Computed values

amorphous HfO2 surface bearing 6.7 OH groups per nm², reaction O-H* + Hf(NMe2)4 → O-Hf(NMe2)3* + HNMe2 (Hf(NMe2)4 = tetrakis(dimethylamido)hafnium) at a full inhibitor layer of (3-aminopropyl)triethoxysilane (bound by APTES + H* → SiC7H18NO2* + C2H6O; 1.7 per nm²), less one molecule per cell,, supercell area 1.19 nm², p_gas = 10 Pa by transition-state theory on optB88-vdW//r2SCAN+rVV10 (remark: not checked against measurements; one patch of a glass that a learned potential made; the reference layer relaxed to a lower form; with estimated vibrations) => Arrhenius parameter E_a for the rate constant from the adsorbed state at 250 °C 0.33 eV, log10 of the surface reaction rate constant relative to the adsorbed state, k in s⁻¹, T = 250 °C 10.0, log k_b (base 10, backward reaction, s⁻¹) at 250 °C 8.4, log10 of the reaction probability at 250 °C 0.0